Computed values

- low-density amorphous InGaZnO4 (4.75 g/cm³), O atom (bonded to 2 Ga and 1 Zn; 3.83 Å from the defect) at interstitial H (charge -1; as a hydroxyl; nearest metals Ga at 2.3 Å, Zn at 2.5 Å, Ga at 2.7 Å, Ga at 2.8 Å and Zn at 3.0 Å): HSE06 on r2SCAN geometries (remark: such values missed their lab check; a learned potential made the glass; it may ionize in a larger cell; metals trap two of the electrons, and in HSE06 such forms are almost never as stable as charge +1; includes a lasting rearrangement of the glass) ¹⁷O quadrupolar coupling constant C_Q 5.79 MHz